DFT results

bare monoclinic-phase HfO2 (-111) substrate, Si atom (in SiH3; bonded to 3 H, and to O of the surface) of reacted SiH3Cl (split into SiH3 (on O) and Cl (on Hf)), surface concentration Γ = 0.76 nm⁻² by r²SCAN ΔSCF on r²SCAN+rVV10 geometries (remark: its lab check passed, but had no case like this; other products may be lower) -> Si 2p3/2 binding energy (referenced to the vacuum level of the adsorbate-free surface, calibrated to one measured line) 106.58 eV
SiH4 adsorbate on the silicon-terminated (10-12) face of TaSi2 already covered by 11.8 additional silicon atoms per square nanometer, A = 1.53 nm² by r²SCAN+rVV10//rev-vdW-DF2 (remark: the same calculation in rev-vdW-DF2 missed its lab check on clean surfaces; an adsorbed state may be short-lived; the clean surface was searched harder than the layer; it binds differently on the clean surface) -> change in adsorbate binding energy from the clean surface (positive = weakened, negative = strengthened) 0.59 eV
clean C54-TiSi2(001), C atom (bonded to H and 2 C, and to Ti of the surface; one of 4 alike) of intact adsorbed HfCp(NMe2)3, surface concentration Γ = 0.64 nm⁻² by r²SCAN ΔSCF on r²SCAN+rVV10 geometries (remark: its lab check passed, but had no case like this; the thin slab distorts; the surface is metastable, as it has a lower form; partly dissociated, with a bond stretched by over 18%; at best metastable, as a reacted form is lower) -> BE(C 1s) relative to the Fermi edge with single-line experimental calibration 284.55 eV
an O vacancy with added 2 H near the interface of amorphous La2O3 on amorphous SiO2, 6.0 Å into the amorphous SiO2 from interface 1 by HSE (remark: one site in one model; one charge is only metastable; this method missed its lab check) -> ε(+1/0) − E_VBM, a-La2O3 -0.93 eV
amorphous 1:1:4 indium-gallium-zinc oxide, O atom (bonded to 2 In and 2 Zn; 3.14 Å from the defect) at an O vacancy (charge +2; the missing O was bonded to 2 In and 2 Zn; nearest metals Zn at 2.2 Å, Zn at 2.2 Å, Ga at 2.7 Å, In at 2.8 Å and In at 2.9 Å) by r²SCAN (remark: such values missed their lab check; a learned potential made the glass; the sign means little, as η is near 1) -> ¹⁷O QCC (C_Q) 3.35 MHz, asymmetry ηQ of the quadrupole coupling tensor 0.97
pristine CoSi2(111) terminated by a complete Si–Co–Si triple layer, surface Co atom (bonded to 7 Si, and to C of the adsorbate; 0.5 Å below the adsorbate-free surface's top heavy atom) beside intact adsorbed Co2(CO)8, surface concentration Γ = 0.91 nm⁻² by PBEsol ΔSCF on r²SCAN+rVV10 geometries (remark: its lab check passed, but had no case like this; its calibration, in a metal, may not carry over; at best metastable, as a reacted form is lower) -> BE(Co 2p3/2) relative to the Fermi edge with single-line experimental calibration 778.88 eV
hydrogen interstitial defect in a-In-Si-O, In/Si = 5/1, model 3 (155 atoms/cell) by DD-PBE0 + transition-state theory with r²SCAN prefactors (remark: a learned potential made the glass; the activation energy is too high, to judge by measurements on In-Ga-Zn oxides) -> Arrhenius activation energy of the defect diffusivity (q = +1, 100–400 °C) 1.47 eV, log10 D0 (cm²/s), q = +1, 100–400 °C -1.1
surface-hydroxylated m-ZrO2(-111) (4.5 OH_br/nm²), Cl atom (bonded to Si, and to Zr of the surface; one of 2 alike) of intact adsorbed SiHCl3, surface concentration Γ = 0.75 nm⁻² by r²SCAN on r²SCAN+rVV10 geometries (remark: at best metastable, as a reacted form is lower; a bond of the surface opens) -> ground-state Bader charge of Cl -0.71 e, Cl Bader charge (core-hole state, incl. hole charge) 0.01 e, Bader electrons gained by the adsorbate upon core-hole creation (overestimates the charge transfer) 0.22
bare TiN(100) surface, C atom (in C4H13N2Si; bonded to 3 H and N; one of 4 alike) of the adsorbed product of the step SiH(NMe2)3 → SiH(NMe2)2* + NMe2*, surface concentration Γ = 0.86 nm⁻² by r²SCAN ΔSCF on r²SCAN+rVV10 geometries (remark: not checked against measurements; the program warned about the relaxation's electronic state; the product may have lower forms) -> initial-state part of the C 1s shift (relative to C bonded to 3 H and N in gaseous SiH(NMe2)3, after adding the adsorbate-free surface's work function) -0.30 eV
rutile TiO2 (P42/mnm), F on O's site, net spin 0 μB at charge +1 and 1 μB at charge 0 by HISS (remark: depends on the cell's size; the host also self-traps holes; such barriers missed their lab check, and real ones can be far lower) -> classical activation energy for hole capture at charge 0, from the CC diagram 1.18 eV
perovskite BaTiO3:Ca,Zr (2 Ca_Ba + 2 Zr_Ti per 8 f.u.), single quasirandom atomic arrangement, relaxed to σij = 0 by HSE06 on r²SCAN+rVV10 geometries (remark: not checked against measurements) -> energy with respect to 0.75 BaTiO3 + 0.25 CaZrO3 in their perovskite phases 84.3 meV per formula unit
reaction MoOCl4* + Si* → MoOCl3* + SiCl* on Mo(321) precovered with 5.4 Si per nm², A = 1.11 nm² by RPBE//rev-vdW-DF2 (remark: it may split as it lands; a lower minimum lies just before the saddle; only an estimate, as no saddle converged) -> reaction barrier referenced to the separately adsorbed reactants 0.02 eV